{"formula": "CH₂CHCHCO* → CHCHCHCO* + H* on Ru(0001)", "xc": "RPBE//rev-vdW-DF2", "activation barrier relative to the adsorbed reactant [eV]": 0.51, "energy of the activated complex relative to the reactant in the gas phase [eV]": -1.25}
{"formula": "reaction Mo(C6H6)2* → Mo(cyclo[CCHCHCHCHCH])(C6H6)* + H* on Mo(110) precovered with 4.6 NH per nm²", "case": "slab cell with a surface area of 1.75 nm²", "xc": "r²SCAN+rVV10//rev-vdW-DF2", "remark": "the same calculation in rev-vdW-DF2 missed its lab check on clean surfaces' barriers", "activation barrier relative to the adsorbed reactant [eV]": 0.90, "coverage-induced shift of the transition-state energy from its clean-surface value, both relative to the gas phase [eV]": 0.82}